Computed values

formula	symmetry	system	method	result
(101) In2Rh surface	No. 140	thickness t = 6.4 Å	PBEsol+DMFT	maximum dynamically screened moment of a d shell in the paramagnetic state 0.060 μB; largest instantaneous d-shell magnetic moment 1.145 μB; m*/m_band 1.063
nickel aluminum oxide	No. 141	copper substituting for aluminum (Cu_Al), site fraction 1/8	PBEsol+DMFT	maximum dynamically screened moment of a d shell in the paramagnetic state 1.903 μB; largest instantaneous d-shell magnetic moment 1.929 μB